Within PBE+D3(BJ), a sheet of WMo2S6 (Cm) (2 layers) (remark: doubtful) is found to have a conduction band minimum below the vacuum level of 4.1 eV.

An ultrathin sheet of portlandite (CaH₂O₂) (number of layers: 1) was studied in optB86b-vdW, where its conduction band minimum below the vacuum level equals 1.6 eV.

An ultrathin sheet of monoclinic Bi₃SbTe₆ (Pm, monoclinic) (2-layer-thick film) was studied in PBE+D3(BJ) (remark: doubtful), where its conduction band minimum below the vacuum level equals 4.4 eV.

A (11-20)-oriented surface of rhombohedral ordered GaP₀.₂As₀.₈ (R3m, rhombohedral) (4.0 Å thick film) was studied in GGA-PBEsol, where its conduction band minimum below the vacuum level equals 3.7 eV.

Within PBE+D3, a (11-20)-oriented surface of trigonal In₂GaP₃ (P3m1, trigonal) (8.1 Å thick film) is found to have a conduction band minimum below the vacuum level of 3.8 eV.

Within HSE06@PBE, the (110) surface of zinc-blende GaN (F-43m) (14.6 Å film) is found to have a conduction band minimum below the vacuum level of 3.8 eV. Experiment gives GaN (P63mc) an electron affinity of 4.1 eV (n-type).

An ultrathin sheet of orthorhombic PbSn₃O₄ (Amm2, orthorhombic) (2-layer-thick film) was studied in r²SCAN+rVV10 (remark: doubtful), where its conduction band minimum below the vacuum level equals 4.0 eV.

Within HSE06@PBE, the (11-20) surface of YAlO3 (R-3c) (8.0 Å film) is found to have a conduction band minimum below the vacuum level of 2.2 eV.

A sheet of W2S3Se (Pmc21) (2 layers) was studied in optB88-vdW (remark: doubtful), where its conduction band minimum below the vacuum level equals 4.5 eV.

A (010)-oriented surface of monoclinic Cu₂InAlO₄ (C2/m, monoclinic) (7.7 Å thick film) was studied in RPBE, where its conduction band minimum below the vacuum level equals 4.2 eV.

A (11-20)-oriented surface of trigonal Al₃As₂Sb (P3m1, trigonal) (10.3 Å thick film) was studied in HSE, where its conduction band minimum below the vacuum level equals 4.2 eV.

Within TPSS, a (11-20)-oriented surface of trigonal Mg₂PCl (P3m1, trigonal) (9.9 Å thick film) is found to have a conduction band minimum below the vacuum level of 3.3 eV.

A (100)-oriented surface of tetragonal lithium calcium orthosilicate (I-42m, tetragonal) (5.0 Å thick film) was studied in GGA-PBEsol, where its conduction band minimum below the vacuum level equals 3.1 eV.

Within GGA-PBEsol, a (010)-oriented surface of orthorhombic ordered Sn₀.₂₅Si₀.₇₅ (Fmm2, orthorhombic) (d_slab = 4.8 Å, hydrogen termination) is found to have a conduction band minimum below the vacuum level of 4.0 eV.

A (11-20)-oriented surface of trigonal SrMg₂N₂ (P-3m1, trigonal) (3.6 Å thick film) was studied in GGA-PBEsol, where its conduction band minimum below the vacuum level equals 2.0 eV.

Within r²SCAN, a (110)-oriented surface of zinc-blende tin monocarbide (d_slab = 7.1 Å, hydrogen termination) is found to have a conduction band minimum below the vacuum level of 2.3 eV.

Within PBE+D3, an ultrathin sheet of monoclinic CdBiO₂Cl (P2₁/m, monoclinic) (number of layers: 1) is found to have a conduction band minimum below the vacuum level of 3.5 eV.

The (11-20) surface of Cs2FI (R-3m) (7.2 Å film) was studied in GGA-PBE, where its conduction band minimum below the vacuum level equals 1.7 eV.

Within PBE+D4, a (11-20)-oriented surface of trigonal BaCa₂S₃ (P-3m1, trigonal) (8.3 Å thick film) is found to have a conduction band minimum below the vacuum level of 2.1 eV.

A (010)-oriented surface of orthorhombic MgCd₂Zn₂Te₅ (Imm2, orthorhombic) (8.9 Å thick film) was studied in GGA-PBEsol, where its conduction band minimum below the vacuum level equals 3.7 eV.

Within HSE06@PBE, an ultrathin sheet of BiSbSe₂Te is found to have a conduction band minimum below the vacuum level of 4.4 eV.

An ultrathin sheet of rhombohedral boron nitride (2-layer-thick film) was studied in DFT-LDA (remark: doubtful), where its conduction band minimum below the vacuum level equals 1.7 eV. In the lab, BN (cubic, F-43m) shows an electron affinity of -0.3 eV.

An ultrathin sheet of rhombohedral Sb₂SeTe₂ (R3m, rhombohedral) (2-layer-thick film) was studied in HSE03 (remark: doubtful), where its conduction band minimum below the vacuum level equals 4.6 eV.

Within HSE, a (11-20)-oriented surface of rhombohedral In₂Ga₂AlSb₅ (R3m, rhombohedral) (9.0 Å thick film) is found to have a conduction band minimum below the vacuum level of 3.7 eV.